First-principles data

| formula | case | functional | remark | net Ru growth per cycle (400 °C) [atoms/nm²] |
|---|---|---|---|---|
| thermal ALD of Ru on Ru(0001) from Ru(CH2CHCHCH2)(PhEt), then NH3, then H2 | doses: 10 Pa for 2 s then 100 Pa for 10 s then 100 Pa for 10 s, with 5 s purges, PhEt: ethylbenzene | a mean-field microkinetic model on rev-vdW-DF2 (worse than guessing on published processes) | this model missed its lab check; the precursor already loosens a ligand as it lands; the model has no sink for the precursor's carbon, so any that stays limits growth; self-limited growth, with solid C favoured | 1.3 |